{"compound": "Bi3Pt2", "space_group": "#194", "system": "(0001) face", "method": "RPBE", "OH adsorption energy using the revised PBE functional of Hammer, Hansen and Nørskov [eV]": 0.63, "OOH adsorption energy using the revised PBE functional of Hammer, Hansen and Nørskov [eV]": 3.91, "RPBE adsorption energy difference (OH minus OOH) [eV]": -3.277}
{"compound": "GeMgZn", "space_group": "#129", "system": "(111) face", "method": "r2SCAN", "remark": "on (111), C next to Mg, H to Ge", "r²SCAN co-adsorption energy of adjacent CH4 fragments [eV]": 1.31}
{"compound": "RhTiZn", "space_group": "#164", "method": "r2SCAN", "elastic shear modulus [GPa]": 51, "tensile modulus [GPa]": 139}
{"compound": "BaP3", "space_group": "#14", "method": "r2SCAN+rVV10", "formation enthalpy [eV atom⁻¹]": -0.8}
{"compound": "ZnSn(BO3)2", "space_group": "R-3", "method": "r2SCAN", "theoretical density [g/cm3]": 5.20, "decomposition energy (negative if stable) [meV atom⁻¹]": 12, "cohesive energy per atom [eV atom⁻¹]": 5.61}
{"compound": "AgBaZn", "space_group": "#187", "system": "(10-11) face", "method": "r2SCAN", "surface energy γ [J m⁻²]": 0.5}
{"compound": "Sc4Sb3", "space_group": "I-43d", "method": "r2SCAN", "formation enthalpy [eV atom⁻¹]": -1.0}
{"compound": "LiNe63", "space_group": "#225", "method": "rev-vdW-DF2", "remark": "the magnetic order is undecided", "maximum on-site magnetic moment [μB]": 0.38, "saturation magnetic polarisation Js [T]": 0.01}
{"compound": "Ag2CdGeTe3Se", "space_group": "P1", "method": "r2SCAN+rVV10, with faces that a learned potential relaxed and DFT didn't", "E_f (5 nm NP, from slabs relaxed by MLIP, not DFT) [eV atom⁻¹]": -0.102}
{"compound": "AsS3Sc6", "space_group": "#11", "method": "r2SCAN", "formation enthalpy [eV atom⁻¹]": -1.6}
{"compound": "La3SbO3", "space_group": "C2/m", "method": "r2SCAN", "formation enthalpy [eV atom⁻¹]": -3.1}
{"compound": "Co36O37", "space_group": "P3m1", "method": "r2SCAN+U", "cell volume per atom [A^3/atom]": 12}
{"compound": "Mg4TeSe2S", "space_group": "P-4m2", "method": "vdW-DF3-opt2", "magnetization M [μB per atom]": 0.0}
{"compound": "O32Se7SnTe8", "space_group": "#1", "method": "r2SCANh", "formation enthalpy [eV atom⁻¹]": -0.9}
{"compound": "BiGaO2", "space_group": "#194", "method": "r2SCAN", "cell volume per atom [A^3/atom]": 14}
{"compound": "N2Pb3Sr7", "space_group": "#139", "method": "r2SCAN", "magnetization M [μB per atom]": 0.0}